DFT results

* orthorhombic Y2TiO5 [Pnma], F on O's site, site 4c at 0.49 0.25 0.11: r2SCAN with HSE06 band edges (remark: further charges may be stable) zero phonon line (hole capture at charge 0) 4.31 eV, relaxation energy (hole capture at charge 0) 0.94 eV, mean phonon energy (hole capture at charge 0) 78 meV, lower bound on the Huang Rhys factor (hole capture at charge 0) 12.2, classical barrier to nonradiative capture (hole capture at charge 0) 3.00 eV, emission peak if radiative (hole capture at charge 0) 3.37 eV
* purple plague (Al2Au), (1 1 0) face, top layer Al2Au, then Al2Au: r2SCAN surface energy 1.34 J/m²